We ran DFT (r2SCAN) on C₂Sc₂V (010) in C2/c (4.8 Å thick film) and found that its work function Φ is 3.0 eV. When the (10-11) surface of Nb7Fe6 in R-3m (12.6 Å film) is calculated with DFT (PBEsol), the work function Φ is 4.2 eV. We ran r2SCAN+SOC on the (0001) surface of ZrCu3 in P63/mmc (4.2 Å film) and found that its work function Φ is 4.1 eV. We ran DFT (r2SCAN) on a (100) thin film of Pt₄Rh₄Ru (roughly 8 angstroms thick, using the ordered phase's crystallographic axes, outermost platinum atoms replaced by cobalt) (remark: doubtful) and found that its work function Φ is 4.5 eV. When the (10-10) surface of Mg3Y3Zn2Al in P-62m (19.7 Å film) is calculated with DFT (PBEsol), the work function Φ is 3.2 eV. We ran DFT (LDA) on the (10-10) surface of Ni6Ge2Si in P-62m (5.6 Å film) and found that its work function Φ is 4.9 eV. We ran DFT (PBEsol) on a (112̄0) thin film of AuCoIn₂Sb₂ (roughly 9 angstroms thick, using the ordered phase's crystallographic axes, outermost indium atoms replaced by silver) and found that its work function Φ is 4.7 eV. When the (11-20) surface of Ti2Co2NiSi4 in P-3m1 (7.6 Å film) is calculated with DFT (PBEsol), the work function Φ is 4.5 eV. When a (112̄0) thin film of PbTe (slab thickness of about 11 Å) is calculated with DFT (PBEsol), the work function Φ is 4.3 eV. We ran hybrid DFT (HSE06) on a freestanding sheet of Ge₂Sb₃ScTe₈ in Cm (2-layer) (remark: doubtful) and found that its work function Φ is 4.4 eV. When a (001) thin film of Ge₆NbTi₂ (t_film ≈ 14 Å, surface ∥ parent {0001}_hex, Zr replacing the outermost Ti) is calculated with DFT (PBEsol), the work function Φ is 3.6 eV. We ran rev-vdW-DF2 on the (110) surface of CaPtZn3 in Cmcm (20.5 Å film) and found that its work function Φ is 4.1 eV. We ran hybrid DFT (HSE06) on Ni₄Sn₂YZn (112̄0) in R3̄m (8.4 Å thick film) and found that its work function Φ is 4.3 eV. We ran DFT (LDA) on Co₂MoRh (112̄0) in P3m1 (6.6 Å thick film) and found that its work function Φ is 4.2 eV. When the (001) surface of wilkmanite (Ni3Se4) in C2/m (10.5 Å film) is calculated with DFT (PBEsol), the work function Φ is 5.2 eV. When GaPd₂Y (100) in Pnma (7.3 Å thick film) is calculated with r2SCAN+D3(BJ)-ATM, the work function Φ is 4.3 eV. We ran DFT (r2SCAN) on the (10-11) surface of MnPt2Sn4 in R-3m (11.1 Å film) and found that its work function Φ is 4.3 eV. When Mo₃Nb₂Ti (010) in Cmm2 (4.5 Å thick film) is calculated with hybrid DFT (HSE06), the work function Φ is 4.6 eV. When the (11-20) surface of V3WAl2C2 in P3m1 (5.8 Å film) is calculated with DFT (PBEsol), the work function Φ is 4.0 eV. We ran DFT (LDA) on a (110) thin film of Al₅Ni (thickness of about 8 Å, with substitution of the outermost Al by Cu) and found that its work function Φ is 4.7 eV. When AuC₂SiTa₄ (112̄0) in P6̄m2 (6.3 Å thick film) is calculated with r2SCAN+D3(BJ), the work function Φ is 3.9 eV. We ran SOGGA on BaCu₂Mg (101̄0) in P6₃/mmc (7.8 Å thick film) and found that its work function Φ is 3.0 eV. When a (110) thin film of InNiPdY (thickness of about 9 Å, with substitution of the outermost In by Tl) is calculated with DFT (PBEsol), the work function Φ is 3.5 eV. We ran DFT (r2SCAN) on the (10-11) surface of KRuO3 in R-3m (8.9 Å film) and found that its work function Φ is 3.2 eV. We ran DFT (PBEsol) on a (100) thin film of Ca₂Cu₂Ga (thickness of about 8 Å, with substitution of the outermost Ca by Cd) and found that its work function Φ is 4.5 eV. We ran DFT (PBEsol) on Ba₂NiO₄ (001) in I4/mmm (19.3 Å thick film) and found that its work function Φ is 3.1 eV. When a (110) thin film of CoLaP₂Pd (film thickness ca. 8 Å, Miller indices {100} in the underlying tetragonal lattice, Ru substitution at the outermost Co positions) is calculated with HISS, the work function Φ is 4.0 eV. We ran GAM on Al₃PdZr₂ (101̄0) in P6₃/mmc (13.9 Å thick film) and found that its work function Φ is 3.7 eV. When Mg₃Pd₄Ta (110) in P4/mmm (4.1 Å thick film) is calculated with DFT (r2SCAN), the work function Φ is 4.0 eV. We ran r2SCAN+D4 on La₂Sr (101̄1) in P3̄m1 (9.3 Å thick film) and found that its work function Φ is 2.7 eV. When the (110) surface of Y4AuAl3 in P4/mmm (7.6 Å film) is calculated with r2SCAN+SOC, the work function Φ is 3.7 eV. We ran DFT (PBEsol) on the (001) surface of CaInF6 in Fm-3m (17.2 Å film) and found that its work function Φ is 9.7 eV.